First-principles data

[HSE06 on r2SCAN+rVV10 geometries] 2H-MoTe2 (P63/mmc) with a substitutional Si_Te density of 5.4×10²⁰ cm⁻³ (2.08% of the Te sublattice), periodically doped bulk layered solid, neutral dopants, cell held at the pristine r2SCAN+rVV10 size and shape, no spin-orbit interaction (remark: not checked against measurements): energy of the conduction valley at K relative to the band edge (undoped host) = 0.176 eV, change on doping in the energy of the conduction valley at K relative to the band edge = -0.008 eV, depth of the valence valley at K below the valence band edge (undoped host) = 0.052 eV, change on doping in the depth of the valence valley at K below the valence band edge = 0.011 eV
[r2SCAN on r2SCAN+rVV10 geometries] 2H-MoTe2 (P63/mmc) with a substitutional Ti_Mo density of 5.4×10²⁰ cm⁻³ (4.17% of the Mo sublattice), bulk, supercell with neutral dopants, fixed undoped r2SCAN+rVV10 lattice, Wyckoff site symmetry mm2, spin-orbit coupling omitted (remark: not checked against measurements; another form is close in energy, and other methods may prefer it; its carriers are neither clearly free nor bound): energy of the conduction valley at K relative to the band edge (undoped host) = 0.139 eV, change on doping in the energy of the conduction valley at K relative to the band edge = 0.014 eV, depth of the valence valley at K below the valence band edge (undoped host) = 0.071 eV